Calculated properties

[a study of an altermagnet's splitting in HSE06 (with r2SCAN+U's k-mesh correction)] NiTeO3 (Pnma, no. 62): average altermagnetic spin splitting (HSE06) = 0.027 eV
[a test of r2SCAN+U+rVV10's magnetic order (no splitting calculated)] Li2VCl4 (Imma, no. 74): average altermagnetic spin splitting (HSE06) = 0.000 eV
[a test of r2SCAN+U's magnetic order (no splitting calculated)] Ba2SmMoO6 (C2/m, no. 12): average altermagnetic spin splitting (HSE06) = 0.000 eV
[a study of an altermagnet's splitting in HSE06 (with r2SCAN's k-mesh correction)] AlRuO4 (I41md, no. 109) (remark: from a coarse k-mesh): average altermagnetic spin splitting (HSE06) = 0.158 eV
[HSE06 hybrid DFT] NaCrF3 (Pnma, no. 62) (remark: from a coarse k-mesh): average altermagnetic spin splitting (HSE06) = 0.000 eV
[a test of r2SCAN+U's magnetic order (no splitting calculated)] Y2Mo2O7 (I41/a, no. 88): average altermagnetic spin splitting (HSE06) = 0.000 eV
[a study of an altermagnet's splitting in HSE06 (with r2SCAN+U's k-mesh correction)] Fe3BO6 (Pnma, no. 62) (remark: from a coarse k-mesh): average altermagnetic spin splitting (HSE06) = 0.024 eV
[a test of r2SCAN+U+rVV10's magnetic order (no splitting calculated)] CrOBr (Pmmn, no. 59): average altermagnetic spin splitting (HSE06) = 0.000 eV
[a test of r2SCAN+rVV10's magnetic order (no splitting calculated)] Cs2OsF6 (P-3m1, no. 164): average altermagnetic spin splitting (HSE06) = 0.000 eV
[a study of an altermagnet's splitting in HSE06 (with r2SCAN+U+rVV10's k-mesh correction)] MnFe2O2F4 (Pbcn) (remark: from a coarse k-mesh): average altermagnetic spin splitting (HSE06) = 0.002 eV
[a test of r2SCAN+U's magnetic order (no splitting calculated)] orthorhombic La2CoO4: average altermagnetic spin splitting (HSE06) = 0.000 eV
[a study of an altermagnet's splitting in HSE06 (with r2SCAN+rVV10's k-mesh correction)] Mn2OSe (I-42d, no. 122): average altermagnetic spin splitting (HSE06) = 0.088 eV